Computed values

Within DFT (LDA), ordered W₀.₅Mo₀.₅N in P6₃/mmc (remark: doubtful: it includes the strain energy of another functional's geometry) is found to have an E_f of -0.90 eV atom⁻¹.
GaAlPBi in Ima2 was studied in DFT-PBE, where its E_f equals -0.11 eV atom⁻¹.
InGa4As2Sb3 in R3m was studied in PET-OMat-S (machine-learned potential), where its E_f equals -0.18 eV atom⁻¹.
PbZnS2 in P3m1 was studied in rev-vdW-DF2, where its E_f equals -0.61 eV atom⁻¹.
Li₆CdCl₈ in Fm-3m was studied in PET-MAD-S 1.6 (machine-learned potential), where its E_f equals -1.94 eV atom⁻¹.
Within MACE-MPA-0 (machine-learned potential), HgCdSTe in P3m1 is found to have an E_f of -0.35 eV atom⁻¹.
Within PET-MAD-S 1.6 (machine-learned potential), hafnium disilicide in P6/mmm is found to have an E_f of -0.19 eV atom⁻¹.
Within DFT-PBE, LaSc₂FeO₆ in R3 is found to have an E_f of -2.86 eV atom⁻¹.
zinc indium selenide in Aem2 was studied in SevenNet-0+D3(BJ) (machine-learned potential), where its E_f equals -0.58 eV atom⁻¹.
Measurements on In2O3 (R-3c) find a formation enthalpy of -925.92 kJ/mol, or -1.9193 eV/atom (α, 298 K). corundum-type diindium trioxide in R-3c was studied in PBE+D2 (remark: doubtful: it includes the strain energy of another functional's geometry), where its E_f equals -1.53 eV atom⁻¹.
Hg₂Zn₂As₂BrCl in P3m1 was studied in PET-OMAD-S (machine-learned potential), where its E_f equals -0.27 eV atom⁻¹.
CaPbGe2O6 in P4/mmm was studied in MACE-MPA-0 (machine-learned potential), where its E_f equals -1.88 eV atom⁻¹.
Within LAK, silver fluoborate in Cmcm (remark: doubtful: it includes the strain energy of another functional's geometry) is found to have an E_f of -2.58 eV atom⁻¹.
AgNiCuAl in P4mm was studied in MACE-MPA-0 (machine-learned potential), where its E_f equals -0.19 eV atom⁻¹.
Within DFT-PBEsol, BaCuAlH₆ in F-43m is found to have an E_f of -0.18 eV atom⁻¹.
Within PBE+U, CoZrTa2O8 in P2 is found to have an E_f of -3.16 eV atom⁻¹.
Within PET-OMat-S+D3(BJ) (machine-learned potential), PbSnAs₂ in R3m is found to have an E_f of 0.09 eV atom⁻¹.
Co₁₁Pd₃ in P3m1 was studied in MACE-MPA-0 (machine-learned potential), where its E_f equals 0.07 eV atom⁻¹.
GaBNSb in P3m1 was studied in rev-vdW-DF2, where its E_f equals 0.01 eV atom⁻¹.
Within DFT-PBE, NbCo2Al in P4/mmm is found to have an E_f of -0.35 eV atom⁻¹.
Pb₂ZnS₂Se in P3m1 was studied in PET-MAD-S 1.6 (machine-learned potential), where its E_f equals -0.63 eV atom⁻¹.
Tl₆Sb₅Bi in P-4m2 was studied in DFT-PBE, where its E_f equals 0.15 eV atom⁻¹.
ordered Mo₀.₅W₀.₅B in I4₁md was studied in MACE-MPA-0 (machine-learned potential), where its E_f equals -0.47 eV atom⁻¹.
Zr₃Si₃N₈ in C2 was studied in WC (remark: doubtful: it includes the strain energy of another functional's geometry), where its E_f equals -1.23 eV atom⁻¹.